At the r²SCAN on r²SCAN+rVV10 geometries level, a surface Hf atom (bonded to 6 O, and to F of the adsorbate; 1.6 Å below the adsorbate-free surface's top heavy atom; one of 2 alike) beside intact adsorbed TaF5 on hydroxylated monoclinic HfO2(-111), with 2.3 terminal OH and 2.3 bridging OH per nm² (coverage 0.76 per nm²) (remark: partly dissociated, with a bond stretched by over 18%; a bond of the surface opens) shows a Bader charge of Hf (ground state) of 2.68 e, a Bader charge of Hf (with the core hole, counting its charge) of 2.85 e and a range of the initial-state Hf 4f7/2 shifts over the like atoms (highest less lowest) of 0.07 eV.